When one HF molecule in non-crystalline SiO2 (bottleneck of one cell, ring = 9 Si + 9 O, d(bottleneck center–nearest atom) = 2.19 Å in the unperturbed host, guest–host d_min = 1.76 Å for H···O) is calculated with r2SCAN+rVV10 (remark: not checked against measurements; a learned potential made the glass), the permeation barrier (highest point on the lowest-barrier path through the glass, relative to the free gas) is 0.06 eV, the percolation barrier for diffusion through the glass, measured from the deepest site is 0.59 eV and the ZPE correction to the permeation barrier is 0.08 eV.
When one Cl2 molecule in porous organosilicate glass (SiCOH) with two methyl groups to three Si (modelled as Si27C18O45H54) (at one cell's bottleneck, centred 2.77 Å from the nearest atom of the undisturbed glass, closest contact Cl to H 2.62 Å) is calculated with rev-vdW-DF2 on r2SCAN+rVV10 geometries (remark: not checked against measurements; the glass is a bond-switching model; for the intact gas, which may also react with the glass; a lower path may be missing; the top is approximate, as no saddle converged), the permeation barrier (highest point on the lowest-barrier path through the glass, relative to the free gas) is -0.24 eV and the percolation barrier for diffusion through the glass, measured from the deepest site is 0.21 eV.